First-principles data

Calculations on the point defect S_O in monoclinic ZrO2 (on the 4e site with 3 Zr + 1 O neighbours at a mean 2.21 Å) with G0W0 from r2SCAN + r2SCAN relaxation energies (remark: an unsure finite-size correction; the host's gap may be too narrow; not converged with the cell's size; not checked against measurements) yield a trap level E_t − E_v (6+/4+) of 1.06 eV.

With HSE06 hybrid DFT, we obtain for Ga_In–C_O in bixbyite In2O3 in Ia-3 (charge +3, spin 1/2, on the In site with 6 O at a mean 2.19 Å, about C1 symmetry, nucleus: In with 5 O at 2.06 to 2.17 Å, 3.53 Å from the atom with the most spin) (remark: probably depends on the cell's size; the isotropic part lacks core polarization) a smallest-magnitude principal value of the ¹¹⁵In hyperfine tensor of 601 MHz, a ¹¹⁵In A-tensor principal component (middle in magnitude) of 602 MHz and an A(¹¹⁵In) principal value (largest in magnitude) of 622 MHz.

With r2SCAN+rVV10, we obtain for the band of the bend of NH bonded to C and Hf (mixed with the symmetric Hf-O stretch of OH bonded to two Hf; skeletal bend at OH bonded to two Hf; the lower in wavenumber of 2 such; one mode per cell) at the reacting site after the step OH* + aniline → NHPh* + H2O on hydroxylated (-111) surface of monoclinic HfO2 with 2.3 terminal OH/nm² and 2.3 bridging OH/nm² (1.3 nm² cell) (remark: the product may have lower forms; less sure, as it couples to atoms that were held) a relative contribution of the named vibration to the band of 42 %.

Calculations on the point defect Cr_V in hexagonal V2AlC in P63/mmc with optB86b-vdW on r2SCAN geometries yield a local magnetic moment on Cr of 0 μ_B.

With RPBE//rev-vdW-DF2, we obtain for the elementary step SiH3Cl* → SiH2Cl* + H* on TaSi2(10-12) (Si termination) with CH3 pre-adsorbed at 7.9 per nm² (1.53 nm² cell) (remark: the layer has a lower arrangement that the search missed; the surface itself rearranges; any barrier to entering the layer is left out) a TS energy vs. gas-phase reactant of 0.96 eV.

Calculations on Zn0.67Mg0.33O:In with compensating cation vacancies, layered hexagonal with the layers fixed flat, cation-site fractions 12.5% In and 6.25% vacant (stress-free, one quasi-random Zn23Mg16In6O48 cell) with r2SCAN meta-GGA (remark: not checked against measurements) yield a cell length a of 3.499 Å and a unit-cell parameter c of 4.388 Å.

Calculations on GaSb:C (F-43m, [C] = 1.1×10²¹ cm⁻³, 6.25% of the Sb sublattice) (periodic array of neutral dopants, at the undoped r2SCAN+rVV10 lattice, no spin-orbit coupling) with TASK on r2SCAN geometries (remark: the same calculation in HSE06 missed its lab check) yield a calculated energy gap change due to doping, between the band edges of host character of -0.494 eV.

Calculations on wurtzite AlN with Zn on 16.7% of the cation sites and Zr on 16.7% of the cation sites ((0001) film at +2% biaxial strain, one quasi-random Al32Zn8Zr8N48 cell, uniform polarization reversal through the layered hexagonal structure) with DFT-LDA (remark: the same calculation in r2SCAN+rVV10 missed its lab check; real films switch at far lower fields) yield an intrinsic coercive field from the maximum slope of the switching path, forward of 17.7 MV/cm and a backward-switching intrinsic E_c, from the steepest gradient of the energy–polarization path of 17.2 MV/cm.

Calculations on the etch step *Al + *NH + HF(g) + HF(g) → *Al-F + *NH-H + HF(g) (HF splitting its H-F bond over Al and NH, with a second HF as the proton's relay) on (10-10) face of AlN with one F adsorbed on each topmost Al site and one H on each topmost N site (0.93 nm² cell) with HSE06-D3(BJ)//r2SCAN+rVV10 (remark: the product has a lower form) yield a calculated E_g (thin slab with surface states, after the step, any gaseous product desorbed) of 6.00 eV, a slab HOMO energy vs. vacuum after reaction, with any gas-phase product removed of -9.05 eV and a slab LUMO energy vs. vacuum after reaction, with any gas-phase product removed of -3.05 eV.

Calculations on an In atom (bonded to 6 O; 3.78 Å from the defect) at an O vacancy holding one H (charge -1; as H on metal; the missing O was bonded to 3 In and 1 Ga; nearest metals Ga at 1.8 Å, In at 2.2 Å, In at 2.4 Å, In at 2.5 Å and Ga at 3.4 Å) in amorphous In-Ga-Zn oxide (In:Ga:Zn = 2:1:2) with LAK on r2SCAN geometries (remark: such values missed their lab check, which had only other elements; a learned potential made the glass; it may ionize in a larger cell; metals trap two of the electrons, and in HSE06 such forms are almost never as stable as charge +1) yield a ¹¹⁵In nuclear quadrupole coupling constant (C_Q) of -262 MHz.

With DD-r2SCAN, we obtain for the point defect Sb_Cd in cubic CdTe (net spin 1 μB at charge +2 and 0 μB at charge +1) a configuration-coordinate difference ΔQ between the q = +2 and q = +1 equilibrium geometries of 3.11 amu^½ Å and a largest single-atom relaxation between charge states +2 and +1 of 0.09 Å.

With transition-state theory on RPBE with PBEsol's prefactor, we obtain for a single Bi adatom at a square-microfacet (A-type) step on the Ti(0001) surface (remark: the same calculation in r2SCAN+rVV10 missed its lab check on barriers) a single-path hop rate of a step-attached adatom along the step foot at 25 °C of 8.8e+08 s⁻¹, a single-path hop rate of a step-attached adatom along the step foot at 100 °C of 3.7e+09 s⁻¹, a single-path hop rate of a step-attached adatom along the step foot at 250 °C of 1.9e+10 s⁻¹ and a single-path hop rate of a step-attached adatom along the step foot at 400 °C of 4.7e+10 s⁻¹.

Calculations on a Cl atom (bonded to Hf; Cl-Hf 2.40 Å; one of 2 alike) of intact adsorbed HfCl4 on amorphous SiO2 terminated with 2.1 OSiMe3 and 2.1 OH per nm² (coverage 0.69 per nm²) with PBEsol ΔSCF on r2SCAN+rVV10 geometries (remark: not checked against measurements; one small patch, and a learned potential made the glass; the surface is metastable, as it has a lower form) yield a Cl 2p3/2 XPS chemical shift referenced to the Cl atom bonded to Hf in the free HfCl4 molecule of -3.00 eV.

With DFT (PBEsol), we obtain for atomic Rh on a single ZrS2 sheet (1T polytype, isolated adatom) (remark: the same calculation in r2SCAN+rVV10 missed its lab check on metal adatoms) an E_b of the adatom relative to the free atom (negative = bound) of -5.779 eV.

With PBEsol (partly with r2SCAN force constants) + T-matrix and Boltzmann transport, we obtain for La on Si's site in 4H-SiC in P63mc (4H polytype, quasi-cubic (k) Si site, neutral, 1 unpaired electron, 1e20 defects/cm³, averaged over directions) (remark: the same calculation in r2SCAN missed its lab check; leaves out scattering by the defect's spin or reorientation; from a small supercell, whose images affect the defect strongly; the force constants are rough; sensitive to a small gap between the defect's levels) a lattice thermal conductivity κ_L at 300 K in the mass-only approximation for defect scattering of 151 W/(m K) and a lattice thermal conductivity κ_L at 300 K including only the force-constant perturbation of the defect of 140 W/(m K).

With rev-vdW-DF2, we obtain for the band of the bend of SiH bonded to three Si (2 modes per cell) at the reacting site after the step BH3(g) → BH2* + H* (at two neighbouring top atoms (bare Si and bare Si)) on H-terminated Si(111) (apart from the reaction site) (1.2 nm² cell) (remark: the product may have lower forms) a harmonic freq. (intensity-weighted avg.) of 606 1/cm.

With HSE06 hybrid DFT, we obtain for diffusion of interstitial Pt in zincite (ZnO) (path: the lowest for long-range travel within one plane, charge +1) (remark: a rival form or path lies close; the supercell may bias an open shell's anisotropy; not checked against measurements) a lowest principal value of the migration dipole tensor, P_saddle − ⟨P_ground⟩ with the ground state averaged over its orientations (positive when it dilates the lattice) of -3.7 eV, a ΔP_2 (ΔP_1 ≤ ΔP_2 ≤ ΔP_3), principal values of the saddle-point elastic dipole minus the orientation-averaged ground-state dipole, positive = expansive of -1.4 eV and a maximum eigenvalue of the elastic dipole difference P_saddle − ⟨P_gs⟩, with ⟨ ⟩ the average over orientations (positive = expansive) of 1.6 eV.

With rev-vdW-DF2//r2SCAN+rVV10, we obtain for the etch step (*Ge)2SiCl2 + Cl2(g) → (*Ge)SiCl3 + *GeCl (Cl2 breaking the Si-Ge back bond; once the site has reacted with 1 Cl2) on Cl-terminated Si0.5Ge0.5(100)-(2×1) with one Cl per dimer atom (at the Si that starts bonded to Cl at 2.03, Cl at 2.09, Ge at 2.37 and Ge at 2.43 Å, whose 2.43 Å bond breaks, 1.22 nm² cell) (remark: not checked against measurements; includes the strain of a crowded layer; one random arrangement of the alloy) a reactant adsorption energy (negative if bound) of -0.24 eV, a product energy relative to the separated reactants of -2.09 eV and a ΔE_r for the best of the sites examined (separated reactants to product) of -2.44 eV.

Calculations on the gas-phase ligand exchange via proton transfer MoF5 + HN(CH3)2 → Mo(N(CH3)2)F4 + HF with r2SCAN-D4//ωB97X-D3(BJ) (remark: the same calculation in ωB97M-V missed its lab check on transition metals' reaction enthalpies) yield an enthalpy change from reactants to products at 298 K of -47.2 kJ mol⁻¹.

Calculations on an O atom (bonded to 1 Ga at 1.97 Å and 2 Hf at 2.09 to 2.16 Å; 2.5 Å from the defect's centre; 0.6 Å into the amorphous HfO2 from the interface) at an O vacancy (charge 0; 0.5 Å into the amorphous In3GaZn2O8 from the interface) in a stack of amorphous HfO2 on amorphous In3GaZn2O8 with HSE06 hybrid DFT (remark: one small model of the interface) yield a ground-state O partial charge from intrinsic atomic orbitals of -0.80 e.

With HSE06 on r2SCAN geometries, we obtain for an O atom (bonded to 2 In and 2 Zn; 3.81 Å from the defect) (the higher in coupling of 2 such) at interstitial H (charge -1; as a hydroxyl; nearest metals In at 2.6 Å, In at 2.7 Å, In at 3.2 Å, In at 3.2 Å and In at 3.4 Å) in amorphous oxide of In and Zn in the atomic ratio 1:1 (remark: such values missed their lab check; a learned potential made the glass; it may ionize in a larger cell; metals trap two of the electrons, and in HSE06 such forms are almost never as stable as charge +1) a C_Q(¹⁷O) of 3.18 MHz.

With RPBE//rev-vdW-DF2, we obtain for Al(C2H5)–acetylacetonate bond scission, Al(C2H5)(acac)* → Al(C2H5)* + acac*, on the aluminum-terminated Ni2Al3(10-11) surface (acac: acetylacetonate) (remark: this method puts whole depositions too far uphill) a reaction energy relative to isolated adsorbed species, without coadsorbate interactions of 0.14 eV.

With r2SCAN meta-GGA, we obtain for Be on Al's site next to interstitial H in zinc-blende AlAs in F-43m (charge 0, C3v symmetry, local vibrational mode: the 3rd highest of 5, a bend or wag of H across its bonds to As and Be, 2-fold degenerate) (remark: may lie within the host's longitudinal optical band) a harmonic wavenumber of 424 1/cm and a harmonic frequency calculated in the 64-atom host supercell with one k-point of 416 1/cm.

Calculations on a Zn atom (neighbours O at 1.93, 1.94, 2.01 and 2.05 Å; nearest metal Zn at 2.85 Å; 2.39 Å from the defect) at interstitial H (charge +1; as a hydroxyl; nearest metals Zn at 2.4 Å, Zn at 2.4 Å, Zn at 2.5 Å, Zn at 2.6 Å and In at 2.8 Å) in amorphous oxide of In and Zn in the atomic ratio 1:2 with r2SCAN meta-GGA (remark: not checked against measurements; a learned potential made the glass; without the cell's charged background, about 0.2 eV higher per unit of positive charge; with the core hole its sign may differ) yield an initial-state Zn 1s core-level binding energy shift relative to the Zn average in the defect-free film of 0.35 eV and a Zn 1s binding energy shift in the initial-state approximation, relative to the same atom without the defect of 0.47 eV.